PBEsol gives AuSi7C8 (space group Cm) (well-separated dopants) a binding energy Eb of the defect pair (negative for attraction) of -1.896 eV.
HSE06 gives TaPd11Sn4 (space group P4/mmm) (middle dopant–dopant configuration) (remark: doubtful: it includes the strain energy of another functional's geometry) a binding energy Eb of the defect pair (negative for attraction) of -0.009 eV.
GAM predicts that CdIn7Se8 (space group Cm) (well-separated dopants) (remark: doubtful: it includes the strain energy of another functional's geometry) has a binding energy Eb of the defect pair (negative for attraction) of -0.068 eV.
CHGNet 0.3.0 (machine-learned potential) predicts that Cu2Ru10Ir15Co9 (space group P3) (far pair) has a binding energy Eb of the defect pair (negative for attraction) of 0.034 eV.
LDA predicts that Sc10TaGe5 (space group Amm2) (well-separated dopants) (remark: doubtful: it includes the strain energy of another functional's geometry) has a binding energy Eb of the defect pair (negative for attraction) of 0.082 eV.
LDA predicts that Cr16Si2Al9 (space group C2/m) (near configuration) (remark: doubtful: it includes the strain energy of another functional's geometry) has a binding energy Eb of the defect pair (negative for attraction) of 0.132 eV.
HSE06 gives Ga13Pb2Al10N25 (space group P1) (well-separated dopants) (remark: doubtful: the reference from which the result counts may be unsound) a binding energy Eb of the defect pair (negative for attraction) of -0.209 eV.
HSEsol predicts that Mn3Ir2Pt10Ga (space group Pmm2) (well-separated dopants) (remark: doubtful: it includes the strain energy of another functional's geometry) has a binding energy Eb of the defect pair (negative for attraction) of 0.147 eV.